Calculated properties

[HSE06] β-gallium oxide, pair made of a Zn-on-Ga substitution and a Cl-on-O substitution, charge +1, spin 1/2, on the Ga site with 4 O at a mean 1.84 Å and the O site with 3 Ga at a mean 1.91 Å, about C1 symmetry, nucleus: Zn with 3 O at 1.84 to 1.93 Å and 1 Cl at 2.31 Å, part of the defect, 1.93 Å from the atom with the most spin: quadrupole coupling eQVzz/h of ⁶⁷Zn = 40.2 MHz, field-gradient asymmetry η = 0.78, net spin on the atom (in its Voronoi cell) = -0.002 electrons, net s spin on the atom (in its PAW sphere) = -0.003 electrons, net p spin on the atom (in its PAW sphere) = -0.005 electrons, net d spin on the atom (in its PAW sphere) = 0.007 electrons